Compound, Symmetry, System, Theory, Remark, Result, measured
ScAlO3, "R3c, #161", -, MVS, -, directionally averaged hole effective mass (harmonic mean) 1.125 m0, -
tellurantimony (Sb2Te3), -, -1.6% [1-100] uniaxial strain, r2SCAN0+SOC, -, computed band-gap energy 0.51 eV, "unstrained Sb2Te3 (rhombohedral, R-3m): band gap = 0.3 eV"
NbRuGe, P-6m2, -, PET-MAD-S 1.6 (machine-learned potential), -, incompressibility 190 GPa, -
Ti3WNi2, P4/mmm, -, MACE-MPA-0 (machine-learned potential), -, volume 14.4 A^3/atom, -
Nb3RuCN2, "Immm, #71", -, MACE-MPA-0 (machine-learned potential), without LO-TO splitting, maximum zone-center phonon frequency (no LO-TO splitting) 589 cm-1, -
NbGeAs, P4/nmm, -, DFT-r2SCAN, -, product of resistivity and electron mean free path along the c direction 34.05 10⁻¹⁶ Ω m², -
SiC, C2/m, -3.6% uniaxial strain along [100], DFT-PBEsol, -, frequency of the lowest Γ-point optical mode (negative values denote imaginary frequencies) 208.4 cm-1, -
InAl4N2As3, "I-4m2, #119", -, DFT-PBEsol, without LO-TO splitting, maximum zone-center phonon frequency (no LO-TO splitting) 518 cm-1, -
MgNi2Zn3, "P6/mmm, #191", constrained to the MgPd2Zn3 lattice, DFT-r2SCAN, -, magnetization M 0.00 μB per atom, -
CdAl2O4, "P-42m, #111", -, DFT-PBEsol, -, C33 170.3 GPa; C44 33.24 GPa; VRH Poisson's ratio 0.346, -
Y2O3, "Pbcn, #60", at 15 GPa, DFT-r2SCAN, -, static k value 16.6, "Y2O3 (cubic, Ia-3) at ambient pressure: static permittivity = 15"
CsVCl6, "F-43m, #216", -, DFT-HSE06, doubtful: two programs disagree under PBEsol, ⟨d⟩ from the Cs site to its 12 NNs 3.698 angstrom, -
1T-TiS2, P-3m1, -, GFN1-xTB (tight binding), doubtful: it relaxed to a cell whose proportions differ from the given one's by over 8%; without LO-TO splitting, maximum zone-center phonon frequency (no LO-TO splitting) 312 cm-1, -
Cs2Cd2F4BrCl, I4mm, on the lattice of Rb2Cd2F4BrCl, DFT-HSE06, -, computed lowest direct band-gap energy E_dir 4.612 eV, -
Zr2P2O, "C2/m, #12", (100)-plane biaxial strain: -1%, SG4, -, computed band-gap energy 0.00 eV, -
Ba2RuZnO6, Fm-3m, -1% uniaxial strain along [111], DFT-r2SCAN, not the ground state; without LO-TO splitting, maximum zone-center phonon frequency (no LO-TO splitting) 719 cm-1, -
AgAuSn, "F-43m, #216", -, DFT (LDA), -, E_form -0.08 eV/atom, -
rock-salt InSe, -, (001)-plane biaxial strain: +2.25%, vdW-DF3-opt2, "doubtful: the k-mesh, or the interpolation on it, may be too coarse", strain energy per atom 5.755 meV per atom; mean in-plane normal stress in the tension-positive convention 1.320 GPa, -
Sc3Si, "P63/mmc, #194", -, DFT-r2SCAN, -, volume 19.9 A^3/atom, -
HfZr2SiC4, "P3m1, #156", (11-20)-plane biaxial strain: -1.5%, DFT-PBEsol, -, volume 14.3 A^3/atom, -
Cd2SnSe2S2, Fmm2, -, PET-OMAD-S (machine-learned potential), -, volume 27.2 A^3/atom, -
ZrMoSe3Te, P3m1, at 2 GPa, r2SCAN+rVV10, -, volume 22.9 A^3/atom, -
InSnSb, "P3m1, #156", +1.5% axial strain along [0001] at fixed cross-section, DFT-PBEsol, without LO-TO splitting, maximum zone-center phonon frequency (no LO-TO splitting) 122 cm-1, -
WAs2, C2/m, -1.2% biaxial strain in the (010) plane, DFT-r2SCAN, -, distance from As to its farthest first-shell neighbor 2.953 angstrom; lattice strain perpendicular to the (010) planes 1.015 %, -